{"compound": "hafnia(010)", "space_group": "C2/m", "system": "11.8 Å film", "method": "PBEsol", "surface energy [J/m2]": 1.6}
{"compound": "Co2NiCu3", "space_group": "P3m1", "method": "SevenNet-0 (machine-learned potential)", "formation energy [eV/atom]": 0.1}
{"compound": "La2FePdO6", "space_group": "R-3", "method": "r2SCAN", "remark": "not the ground state", "density of states within about 0.4 eV of the Fermi level [states/eV per atom]": 0.181, "spin polarisation near the Fermi level [%]": -96.56, "largest spin moment on one atom [μB]": 3.721}
{"compound": "RuCoCu2Al4", "space_group": "P4mm", "system": "Cd(Al) center (next to 6 Al, 4 Co and 4 Cu), 1 in 16", "method": "PBEsol", "density of states within about 0.4 eV of the Fermi level [states/eV per atom]": 0.352, "spin polarisation near the Fermi level [%]": 0.16, "net spin moment of the cell [μB]": 0.133, "largest spin moment on one atom [μB]": 0.047}
{"compound": "SnGeSi10", "space_group": "P3m1", "system": "Mg(Sn) center, 1 in 4", "method": "HSE06", "remark": "doubtful: it includes the strain energy of another functional's geometry", "substitution energy [eV]": 1.1}
{"compound": "HfTeSe4", "space_group": "C2/m", "system": "sheet, 2 layers", "method": "r²SCAN+D3(BJ)", "calculated smallest direct gap [eV]": 1.042}
{"compound": "HfTaSnSe6", "space_group": "Cm", "system": "H(i)[0] center, 27-atom cell, from the pure elements", "method": "HSE06+D3(BJ)", "remark": "doubtful: it includes the strain energy of another functional's geometry", "formation energy [eV]": 0.3}
{"compound": "V4C3", "space_group": "R-3m", "system": "(11-20) surface, 7.2 Å film", "method": "PBEsol", "surface energy [J/m2]": 3.6}
{"compound": "ordered Mg2.5Zn0.5Ag", "space_group": "Pbam", "system": "Vac(Mg)[0] center (next to 4 Ag, 8 Mg and 2 Zn), 32-atom cell, from the pure elements", "method": "PBEsol", "formation energy [eV]": 0.5}
{"compound": "Ru5Ni3", "space_group": "C2/m", "method": "SOGGA11", "density of states within about 0.4 eV of the Fermi level [states/eV per atom]": 1.323}
{"compound": "Fe2Pt2Ni3", "space_group": "I4/mmm", "method": "PBEsol", "elastic constant C13 [GPa]": 193.4, "elastic constant C33 [GPa]": 274.1, "elastic constant C44 [GPa]": 90.11, "largest spin moment on one atom [μB]": 2.747, "Poisson's ratio (Hill average)": 0.343, "longitudinal speed of sound in a polycrystal [km/s]": 5.047}
{"compound": "MnPt4Pd3", "space_group": "C2/m", "system": "Fe substituting for Pd (next to 4 Mn and 8 Pt), 1 in 12", "method": "PBEsol+DMFT", "largest lasting moment of a d shell in the paramagnet [μB]": 3.823, "largest instantaneous moment of a d shell [μB]": 3.948}
{"compound": "ordered Sn0.4Si0.2Ge0.4", "space_group": "Cm", "method": "r2SCAN", "density of states within about 0.4 eV of the Fermi level [states/eV per atom]": 0.058}
{"compound": "RhCo3Ni2(11-20)", "space_group": "P3m1", "system": "7.6 Å film", "method": "PBEsol", "work function [eV]": 4.6}
{"compound": "La3AgO6", "space_group": "P2/m", "system": "Se substituting for O (next to 4 La), 16.7% Se", "method": "r2SCAN", "lattice constant a [Å]": 4.146, "lattice constant b [Å]": 6.075, "lattice constant c [Å]": 7.377, "mean distance from the doped site to its 4 nearest neighbours [Å]": 2.849, "change in volume per atom [%]": 16.22}
{"compound": "IrCo2AgAl4", "space_group": "R-3m", "method": "SevenNet-l3i5 (machine-learned potential)", "elastic constant C44 [GPa]": 39.09, "Poisson's ratio (Hill average)": 0.377, "longitudinal speed of sound in a polycrystal [km/s]": 5.126, "transverse speed of sound in a polycrystal [km/s]": 2.280, "elastic Debye temperature [K]": 323.4}